Computed values

r²SCAN+rVV10 predicts that CsCoScTe3 (space group Cmcm) has an electron DOS effective mass of 6.4 m0, a conduction band effective density of states Nc at room temperature of 4.1e+20 cm^-3, a ΔE to next CB (same spin) of 0.00 eV, a mh of 0.54 m0, a mh* (DOS) of 1.5 m0 and an effective density of states for holes at room temperature of 4.6e+19 cm^-3.